Calculated properties

When CoPd3 (Pm-3m, cubic) is calculated with HSE06, the volume per atom is 14.6 Å³/atom.